Crystal & Space group & Method & Electron effective mass for density of states calculations [m_e] & Smallest principal value of the conduction-band effective mass tensor [m_e] & Largest principal value of the conduction-band effective mass tensor [m_e] & CB to CB+1 separation ΔE at the CBM k-point [eV] & Hole density-of-states effective mass [m_e] & Hole effective mass in the lightest direction [m_e] \\
\hline
Br6Cd2Sr & #162 & DFT-r2SCAN & 0.36 & 0.36 & 0.41 & 0.87 & 11.38 & 1.65 \\